{"compound": "the gas-phase reaction AsH2(iPr) → AsH3 + propene", "method": "CCSD(T)//PBE0-D3(BJ)", "remark": "not checked against measurements", "enthalpy of activation at 298 K (one step) [kJ/mol]": 251.1}
{"compound": "the gas-phase reaction GaI3 + H2S → GaI2(SH) + HI", "method": "PBE0-D3(BJ)", "remark": "not checked against measurements; the saddle lies below the separated products; the barrier from the reactants' complex may be much higher", "one-step activation enthalpy at 298 K relative to the separated reactants [kJ/mol]": 20.2, "entropic term ΔS‡ of the one-step barrier at 298 K and 1 bar, measured from separated reactants [J/(mol K)]": -143}
{"compound": "protolytic cleavage of a ligand from MoCl5 by HN(CH3)2 yielding Mo(N(CH3)2)Cl4 and HCl in the gas phase", "method": "ωB97M-V//ωB97X-D3(BJ)", "remark": "this method missed its lab check on activation energies", "Δ‡H at 298 K (doublet PES, referenced to separated reactants) [kJ/mol]": 15.7}
{"compound": "protonolysis reaction Al(CH3)2Cl(g) + N2H4(g) → Al(NH2NH)(CH3)Cl(g) + CH4(g)", "method": "ωB97M-V//ωB97X-D3(BJ)", "remark": "this method missed its lab check on activation energies", "enthalpy of the singlet transition state relative to the separated reactants at 298 K [kJ/mol]": 15.8}
{"compound": "gas-phase reaction SiCl3OCH(CH2N(CH3)2)(CH3) → CH3N(CH3)CH2CHCH2 + SiCl3OH", "method": "r2SCAN+rVV10//PBE0-D3(BJ)", "remark": "the same calculation in ωB97M-V missed its lab check on main-group barriers", "activation enthalpy at 298 K (one step) [kJ/mol]": 208.0}
{"compound": "gas-phase reaction AlCl3 + H2S → AlCl2(SH) + HCl", "method": "PBE0-D3(BJ)//ωB97M-V", "remark": "not checked against measurements; the saddle lies below the separated products; the barrier from the reactants' complex may be much higher", "one-step activation enthalpy at 298 K relative to the separated reactants [kJ/mol]": -6.3}
{"compound": "gas-phase reaction BH2F → BF + H2", "method": "rev-vdW-DF2//PBE0-D3(BJ)", "remark": "the same calculation in ωB97M-V missed its lab check on main-group barriers", "activation enthalpy at 298 K (one step) [kJ/mol]": 363.4}
{"compound": "gas-phase reaction S(OEt)2 → S(OH)(OEt) + C2H4", "method": "ωB97M(2)//ωB97M-V", "remark": "not checked against measurements", "enthalpy of activation at 298 K (one step) [kJ/mol]": 245.5}
{"compound": "gas-phase ligand exchange Si(CH3)3(N(CH3)2) + AlH3 → SiH(CH3)3 + AlH2(N(CH3)2)", "method": "ωB97M-V//ωB97X-D3(BJ)", "remark": "not checked against measurements", "enthalpy of the singlet transition state relative to the separated reactants at 298 K [kJ/mol]": -15.8}
{"compound": "the gas-phase reaction Si(vinyl)4 → SiH(vinyl)3 + C2H2", "method": "PBE0-D3(BJ)", "remark": "not checked against measurements", "enthalpy of activation at 298 K (one step) [kJ/mol]": 370.6, "single-step entropy of activation, ΔS‡, at 298 K and 1 bar [J/(mol K)]": 2}
{"compound": "gas-phase oxidative addition of HCl to W(CO)5 to form WHCl(CO)5", "method": "CCSD(T)//ωB97X-D3(BJ)", "remark": "the same calculation in ωB97M-V missed its lab check on activation energies; its basis overbinds saddles with such heavy atoms, so the barrier is probably too low", "enthalpy of the singlet transition state relative to the separated reactants at 298 K [kJ/mol]": -30.1}
{"compound": "the gas-phase reaction BCl3 + H2S → BCl2(SH) + HCl", "method": "ωB97M(2)//PBE0-D3(BJ)", "remark": "not checked against measurements; the barrier from the reactants' complex may be much higher", "one-step activation enthalpy at 298 K relative to the separated reactants [kJ/mol]": 93.4}
{"compound": "gas-phase reaction SiH3N(CH3)2 → HN(CH3)2 + SiH2", "method": "RPBE//PBE0-D3(BJ)", "remark": "the same calculation in ωB97M-V missed its lab check on main-group barriers; the saddle lies below the separated products", "activation enthalpy at 298 K (one step) [kJ/mol]": 240.2}
{"compound": "gas-phase reaction CoCp(CO)2 + Si(NH2)4 → Co(NH2)(CO)2 + Si(NH2)3(cyclo[CHCHCHCHCH])", "system": "second reactant: a molecular model of an amino group; surface modeled: silicon nitride", "method": "r2SCAN-D4//ωB97X-D3(BJ)", "remark": "not checked against measurements; the saddle lies below the separated products; another of the model's groups binds in the highest saddle, which may lie too low", "enthalpy of the singlet transition state relative to the separated reactants at 298 K [kJ/mol]": 179.6}
{"compound": "gas-phase reaction Al(N(CH3)2)2F → AlH(N(CH3)2)F + CH3NCH2", "method": "r2SCAN-D4//PBE0-D3(BJ)", "remark": "the same calculation in ωB97M-V missed its lab check on main-group barriers; the saddle lies below the separated products", "activation enthalpy at 298 K (one step) [kJ/mol]": 157.6}
{"compound": "ligand redistribution BCl3(g) + SiH4(g) → BHCl2(g) + SiH3Cl(g)", "method": "PW6B95-D3(BJ)//ωB97X-D3(BJ)", "remark": "not checked against measurements", "enthalpy of the singlet transition state relative to the separated reactants at 298 K [kJ/mol]": 90.7}
{"compound": "the gas-phase reaction GaMe2(NHiPr) → GaMe2(NH2) + propene", "method": "r2SCAN-D4//PBE0-D3(BJ)", "remark": "not checked against measurements", "enthalpy of activation at 298 K (one step) [kJ/mol]": 281.2}
{"compound": "gas-phase reaction Si(CH3)2(N(CH3)2)2 + SiCl(OSiH3)3 → SiCl(CH3)2(N(CH3)2) + Si(OSiH3)3(N(CH3)2)", "system": "second reactant: a molecular model of a chloride; surface modeled: silica", "method": "PBE0-D3(BJ)//ωB97X-D3(BJ)", "remark": "not checked against measurements; part of the path wasn't followed, so the barrier may be higher", "enthalpy of the singlet transition state relative to the separated reactants at 298 K [kJ/mol]": 85.3}
{"compound": "gas-phase reaction ZnH(NEt2) → Zn + HNEt2", "method": "ωB97M(2)//PBE0-D3(BJ)", "remark": "not checked against measurements", "enthalpy of activation at 298 K (one step) [kJ/mol]": 267.7}
{"compound": "gas-phase reaction GeF4 + H2O → GeF3(OH) + HF", "method": "r2SCAN-D4//PBE0-D3(BJ)", "remark": "not checked against measurements; the barrier from the reactants' complex may be much higher", "one-step activation enthalpy at 298 K relative to the separated reactants [kJ/mol]": 34.6}
{"compound": "the gas-phase addition CrO2Cl2 + CH3OH → CrO(CH3O)(OH)Cl2", "method": "PBE0-D3(BJ)//ωB97X-D3(BJ)", "remark": "not checked against measurements", "enthalpy of the singlet transition state relative to the separated reactants at 298 K [kJ/mol]": 118.0}
{"compound": "the gas-phase reaction Co(MeCp)(chd) + H2 → CoH(chd) + MeCpH", "system": "chd: 1,3-cyclohexadiene", "method": "ωB97M(2)//PBE0-D3(BJ)", "remark": "not checked against measurements; the saddle lies below the separated products; the products need a change of spin; oxidative addition wasn't searched", "one-step activation enthalpy at 298 K relative to the separated reactants [kJ/mol]": 207.1}
{"compound": "protonolysis reaction BCl3(g) + H2O2(g) → BCl2OOH(g) + HCl(g)", "method": "PBE0-D3(BJ)//ωB97X-D3(BJ)", "remark": "the same calculation in ωB97M-V missed its lab check on activation energies", "enthalpy of the singlet transition state relative to the separated reactants at 298 K [kJ/mol]": 40.1}
{"compound": "gas-phase reaction SiMe2(OMe)2 + H2O → SiMe(OH)(OMe)2 + CH4", "method": "ωB97M(2)//PBE0-D3(BJ)", "remark": "not checked against measurements; the barrier from the reactants' complex may be much higher", "one-step activation enthalpy at 298 K relative to the separated reactants [kJ/mol]": 178.2}
{"compound": "gas-phase reaction MoH2Cp2 + SiF(OSiH3)3 → MoHCp2F + SiH(OSiH3)3", "system": "second reactant: a molecular model of a fluoride; surface modeled: silica", "method": "PBE0-D3(BJ)//ωB97X-D3(BJ)", "remark": "not checked against measurements", "enthalpy of the singlet transition state relative to the separated reactants at 298 K [kJ/mol]": 174.8}
{"compound": "gas-phase reaction BMe2Et → BHMe2 + C2H4", "method": "PBE0-D3(BJ)//ωB97M-V", "remark": "the same calculation in ωB97M-V missed its lab check; the saddle lies below the separated products", "enthalpy of activation at 298 K (one step) [kJ/mol]": 143.4}
{"compound": "the gas-phase ligand exchange CrO2Cl2 + Si2H6 → CrH(O)2Cl + SiH3SiH2Cl", "method": "CCSD(T)//ωB97X-D3(BJ)", "remark": "not checked against measurements; its basis overbinds saddles with such heavy atoms, so the barrier is probably too low", "enthalpy of the singlet transition state relative to the separated reactants at 298 K [kJ/mol]": 92.1}
{"compound": "homogeneous gas reaction IrF6 + H → IrF5 + HF (abstraction by H)", "method": "PBE0-D3(BJ)//ωB97X-D3(BJ)", "remark": "the same calculation in ωB97M-V missed its lab check on activation energies; spin-contaminated; part of the path wasn't followed, so the barrier may be higher; strong spin-orbit coupling is left out", "298 K activation enthalpy for the triplet channel measured from the separated-reactant asymptote [kJ/mol]": -10.2}
{"compound": "gas-phase reaction SiH2(NEt2)2 → SiH3(NEt2) + EtN=CHMe", "method": "CCSD(T)//PBE0-D3(BJ)", "remark": "not checked against measurements", "enthalpy of activation at 298 K (one step) [kJ/mol]": 298.8}
{"compound": "gas-phase reaction Zr(NHMe)(NMe2)3 → ZrH(NMe2)3 + HN=CH2", "method": "ωB97M(2)//PBE0-D3(BJ)", "remark": "not checked against measurements; the saddle lies below the separated products", "enthalpy of activation at 298 K (one step) [kJ/mol]": 172.0}
{"compound": "gas-phase reaction TaCl4(OEt) → TaCl4(OH) + C2H4", "method": "CCSD(T)//PBE0-D3(BJ)", "remark": "not checked against measurements", "enthalpy of activation at 298 K (one step) [kJ/mol]": 195.0}
{"compound": "gas-phase reaction GaH2(NEtMe) → GaH3 + MeN=CHMe", "method": "PBE0-D3(BJ)", "remark": "not checked against measurements", "enthalpy of activation at 298 K (one step) [kJ/mol]": 140.1, "single-step entropy of activation, ΔS‡, at 298 K and 1 bar [J/(mol K)]": -10}